{"formula": "amorphous In-Zn oxide (In:Zn = 1:1)", "case": "O atom (bonded to 2 In and 2 Zn; 3.61 Å from the defect) at an O vacancy holding two H (charge +2; as one H on metal and a hydroxyl; the missing O was bonded to 3 In and 1 Zn; nearest metals Zn at 1.8 Å, In at 2.2 Å, In at 2.3 Å, In at 2.8 Å and In at 3.0 Å)", "xc": "LAK on r2SCAN geometries", "remark": "such values missed their lab check; a learned potential made the glass", "¹⁷O C_Q [MHz]": 1.66}
{"formula": "indium zinc oxide (amorphous, 5 In per 1 Zn)", "case": "O atom (bonded to 4 In; to 3 In and 1 Zn without the defect; 2.28 Å from the defect) at an O vacancy with one H 3.4 Å away (charge -1; as H on metal; the missing O was bonded to 3 In and 1 Zn; the metals nearest to the vacant site are In at 1.7 Å, In at 2.0 Å, In at 2.4 Å, In at 2.5 Å and Zn at 3.7 Å)", "xc": "r2SCAN", "remark": "such values missed their lab check; a learned potential made the glass; the structure isn't a minimum in HSE06; it may ionize in a larger cell; metals trap two of the electrons, and in HSE06 such forms are almost never as stable as charge +1", "¹⁷O C_Q [MHz]": -3.79, "ηQ": 0.09}
{"formula": "amorphous In-Ga-Zn-O (In:Ga:Zn = 2:1:1)", "case": "O atom (bonded to 2 In, 1 Ga and 1 Zn; 3.93 Å from the defect) at interstitial H (charge -1; as a hydroxyl; nearest metals Zn at 2.6 Å, Ga at 2.7 Å, In at 2.7 Å, In at 2.7 Å and Zn at 3.1 Å)", "xc": "LAK on r2SCAN geometries", "remark": "such values missed their lab check; a learned potential made the glass; it may ionize in a larger cell; metals trap two of the electrons, and in HSE06 such forms are almost never as stable as charge +1", "¹⁷O C_Q [MHz]": -2.43}
{"formula": "gallium zinc oxide (amorphous, 1 Ga per 2 Zn)", "case": "O atom (bonded to 1 Ga and 2 Zn; to 2 Ga and 1 Zn without the defect; 3.77 Å from the defect) at interstitial H (charge -1; as a hydroxyl; nearest metals Zn at 2.2 Å, Zn at 2.4 Å, Zn at 2.5 Å, Zn at 2.6 Å and Zn at 2.7 Å)", "xc": "HSE06 on r2SCAN geometries", "remark": "such values missed their lab check; a learned potential made the glass; metals trap two of the electrons, and in HSE06 such forms are almost never as stable as charge +1; includes a lasting rearrangement of the glass; the sign means little, as η is near 1", "¹⁷O C_Q [MHz]": -4.85}